{"formula": "tantalum aluminum carbide Ta2AlC", "sg": "P6_3/mmc, no. 194", "case": "nitrogen trapped by the carbon vacancy", "xc": "r2SCAN+rVV10 on rescaled r2SCAN geometries", "remark": "not checked against measurements", "log10 of the vacancy concentration per host atom required to trap 50% of the N at 100 °C": -14.4, "log10 of the vacancy concentration per host atom required to trap 50% of the N at 400 °C": -8.3, "log10 of the vacancy concentration per host atom required to trap 50% of the N at 800 °C": -5.5}
{"formula": "Mo2C (molybdenum hemicarbide)", "sg": "Pbcn, no. 60", "case": "nitrogen trapped by the carbon vacancy", "xc": "r2SCAN+rVV10 on rescaled r2SCAN geometries", "remark": "not checked against measurements; the lowest interstitial has a host atom off its site, which may take a high barrier to reach; in the undisturbed crystal it would dissolve less, bind to vacancies more strongly and perhaps move faster", "log10 of the vacancy concentration per host atom required to trap 50% of the N at 100 °C": -27.9, "log10 of the vacancy concentration per host atom required to trap 50% of the N at 400 °C": -15.5, "log10 of the vacancy concentration per host atom required to trap 50% of the N at 800 °C": -9.7}